{"formula": "MgSc2Sn", "sg": "P4/mmm, No. 123", "xc": "r2SCAN meta-GGA", "unit-cell edge length a [Å]": 4.540, "lattice parameter c [Å]": 4.309}
{"formula": "IrIn2", "sg": "Fm-3m", "case": "(110) surface, 8.9 Å film", "xc": "HSE06 hybrid DFT", "remark": "doubtful", "density of states within about 0.2 eV of the Fermi energy [states/eV per atom]": 0.389}